Simulation summary

[GGA-PBEsol] SrNbO3 (space group Cmcm, #63): density of states within about 0.2 eV of the Fermi level = 0.340 states/eV per atom, energy relative to the Pm-3m structure = 125.8 meV/atom
[GGA-PBE] C54-titanium disilicide, +3.6% (001) biaxial strain: density of states within about 0.2 eV of the Fermi level = 0.358 states/eV per atom, energy relative to the unstrained cell = 33.00 meV/atom, mean in-plane stress, positive in tension = 9.381 GPa
[GGA-PBE] Mn2Co4GeSb (space group R-3m, #166): density of states within about 0.2 eV of the Fermi level = 0.356 states/eV per atom, spin polarisation near the Fermi level = 36.14 %, largest spin moment on one atom = 3.100 μB
[GGA-PBE] TiTaCo6 (space group P4/mmm, #123): density of states within about 0.2 eV of the Fermi level = 1.016 states/eV per atom
[WC] Mn2Ni (space group I4/mmm, #139) (remark: not the ground state): density of states within about 0.2 eV of the Fermi level = 1.490 states/eV per atom, mean Fermi velocity = 2.459 10⁵ m/s, spin polarisation near the Fermi level = 15.77 %, largest spin moment on one atom = 1.058 μB
[LDA] In4PBi3 (space group Amm2, #38), +0.5% [010] uniaxial strain: density of states within about 0.2 eV of the Fermi level = 0.450 states/eV per atom, energy relative to the unstrained cell = 0.021 meV/atom, uniaxial stress, positive in tension = 0.069 GPa
[GGA-PBEsol] NbSSe, 2D form, using the MoSSe cell parameters: density of states within about 0.2 eV of the Fermi level = 0.942 states/eV per atom
[r²SCAN+rVV10] MoB-type tungsten monoboride, -3% (001) biaxial strain: density of states within about 0.2 eV of the Fermi level = 0.273 states/eV per atom
[rev-vdW-DF2] ordered In0.25Al0.75As (space group P2/m, #10), under an applied pressure of 2.5 GPa: density of states within about 0.2 eV of the Fermi level = 0.297 states/eV per atom
[PBE+D3(BJ)] In2GaAlSb4 (space group P3m1), -3.6% biaxial strain in the (11-20) plane: density of states within about 0.2 eV of the Fermi level = 0.035 states/eV per atom, energy relative to the unstrained cell = 22.93 meV/atom, mean in-plane stress, positive in tension = -2.998 GPa
[GGA-PBE] TaSe2, sheet: density of states within about 0.2 eV of the Fermi level = 0.599 states/eV per atom
[r²SCAN] CoAu2CuSn4 (space group P2/m), +1.5% uniaxial strain along [001]: density of states within about 0.2 eV of the Fermi level = 0.489 states/eV per atom, energy relative to the unstrained cell = 1.386 meV/atom, uniaxial stress, positive in tension = 1.387 GPa
[PBE+rVV10L] FeNi (space group P4/mmm, #123), using the FePt cell parameters: density of states within about 0.2 eV of the Fermi level = 0.895 states/eV per atom, mean Fermi velocity = 3.823 10⁵ m/s, spin polarisation near the Fermi level = -61.90 %, largest spin moment on one atom = 2.914 μB [observed: unstrained Fe0.5Ni0.5 (alloy, Fm-3m): ordered moment = 2.54 μB (single crystal, for Fe, 300 K, disordered, neutron scattering)]
[r²SCAN] W2CuAl5 (space group P4/mmm, #123), +1.6% [100] uniaxial strain, lateral dimensions fixed: density of states within about 0.2 eV of the Fermi level = 0.094 states/eV per atom, energy relative to the unstrained cell = 2.992 meV/atom, uniaxial stress, positive in tension = 4.287 GPa
[GGA-PBE] CeMgBiSb (space group P4/nmm, #129): density of states within about 0.2 eV of the Fermi level = 1.910 states/eV per atom, spin polarisation near the Fermi level = 83.44 %, largest spin moment on one atom = 1.120 μB
[GGA-PBE] Ti2NbN3 (space group Immm, #71), +1.5% [100] uniaxial strain, lateral dimensions fixed: density of states within about 0.2 eV of the Fermi level = 0.448 states/eV per atom, energy relative to the unstrained cell = 3.190 meV/atom, uniaxial stress, positive in tension = 7.033 GPa
[GGA-PBE] TiPdSi2 (space group Pmn21, #31), +3% [100] uniaxial strain, lateral dimensions fixed: density of states within about 0.2 eV of the Fermi level = 0.470 states/eV per atom, energy relative to the unstrained cell = 8.848 meV/atom, uniaxial stress, positive in tension = 6.267 GPa
[MS2] LiRhSc2 (space group Fm-3m, #225): density of states within about 0.2 eV of the Fermi level = 0.610 states/eV per atom, mean Fermi velocity = 4.026 10⁵ m/s
[revPBE] MgPd (space group Pm-3m, #221), using the MgAu cell parameters (remark: doubtful): density of states within about 0.2 eV of the Fermi level = 0.425 states/eV per atom, mean Fermi velocity = 6.677 10⁵ m/s
[SCAN] MoTi2N3 (space group P-3m1, #164), using the HfTi2N3 cell parameters: density of states within about 0.2 eV of the Fermi level = 0.549 states/eV per atom
[GGA-PBE] TaMoS4, 2D form, using the TaMoSe4 cell parameters: density of states within about 0.2 eV of the Fermi level = 0.397 states/eV per atom
[r²SCAN] Al (space group Fm-3m), -2% uniaxial strain along [111]: density of states within about 0.2 eV of the Fermi level = 0.358 states/eV per atom, mean Fermi velocity = 15.29 10⁵ m/s
[GGA-PBE] ReSSe, sheet: density of states within about 0.2 eV of the Fermi level = 0.529 states/eV per atom
[rev-vdW-DF2] ZrReSe4 (space group P-6m2), +2.4% uniaxial strain along [11-20], other dimensions held: density of states within about 0.2 eV of the Fermi level = 0.586 states/eV per atom